| crystal | symmetry | system | functional | remark | A(¹¹B) principal value (smallest in magnitude) [MHz] | intermediate-magnitude principal value of the ¹¹B hyperfine tensor [MHz] | boron-11 HFC principal value (largest in magnitude) [MHz] | core-polarization contribution to the ¹¹B isotropic hyperfine coupling constant [MHz] |
|---|---|---|---|---|---|---|---|---|
| h-boron nitride | P63/mmc | B vacancy next to Si on the B site, at the measured lattice, charge -3, spin 1/2, about C1 symmetry, nucleus: B with 4 N at 1.54 to 1.57 Å, 2.94 Å from the atom with the most spin | HSE06 | in a test radical the isotropic part was over 25% off the all-electron value | 21.2 | 21.3 | 30.4 | -2.39 |